First-principles data

Within r²SCAN, the (010) surface of La4N2SSe2 (C2/m) (8.0 Å film) is found to have an ionisation energy of 3.6 eV.

A film, in (100) orientation, of InBiS2 (thickness ≈ 12 Å, indices referred to the ordered cell, Se substituted for the outermost S) was studied in r²SCAN (remark: doubtful), where its electron work function equals 4.5 eV.